Calculated properties

CCSD(T)-corrected RPA+rSE//r²SCAN+rVV10 run on AlCl3 on α-cristobalite SiO2(101) with 4.9 single silanols per nm², coverage 0.61 × 10¹⁴ cm⁻², molecular state (remark: not checked against measurements; counts from the monomer, though the vapour can be largely dimers) finished: binding energy to the surface (negative if bound) = -1.66 eV
rev-vdW-DF2//r²SCAN+rVV10 run on hexafluorobutadiene adsorbed on Si(111), with one CH3 on each top Si atom, coverage 0.87 × 10¹⁴ cm⁻², molecular state (remark: not checked against measurements) finished: binding energy to the surface (negative if bound) = -0.29 eV
r²SCAN+rVV10 run on CF2 adsorbed on hydroxylated monoclinic HfO2(-111), with 2.3 terminal OH and 2.3 bridging OH per nm², coverage 0.76 per nm², intact (remark: not checked against measurements; at best metastable, as a reacted form is lower in r2SCAN+rVV10; a bond of the surface opens) finished: binding energy to the surface (negative if bound) = -1.73 eV
ωB97M-V//r²SCAN+rVV10 run on pyrrolidine adsorbed on hydroxylated α-Al2O3(0001), with 15.3 bridging OH per nm², coverage 0.73 × 10¹⁴ cm⁻², molecular state (remark: not checked against measurements) finished: binding energy to the surface (negative if bound) = -0.70 eV
rev-vdW-DF2//r²SCAN+rVV10 run on trisilylamine adsorbed on β-Si3N4(0001) with 6.0 NH2 and 6.0 NH per nm², coverage 0.67 × 10¹⁴ cm⁻², molecular state (remark: not checked against measurements) finished: binding energy to the surface (negative if bound) = -0.40 eV
optB88-vdW//rev-vdW-DF2 run on CH3NCH2 adsorbed on Mo(111) (remark: the same calculation in rev-vdW-DF2 missed its lab check) finished: ΔE_ads (negative for stable adsorption) = -2.28 eV, ΔEf (vs. CH4(g), NH3(g), H2(g)) = 0.76 eV
rev-vdW-DF2//r²SCAN+rVV10 run on Hf(NEtMe)4 adsorbed on Si0.5Ge0.5(100)-(2×1), with one Cl on each dimer atom, coverage 0.41 × 10¹⁴ cm⁻², molecular state (remark: not checked against measurements; the gap nearly closes, so it's sensitive to the cell and method; one random arrangement of the alloy) finished: binding energy to the surface (negative if bound) = -0.61 eV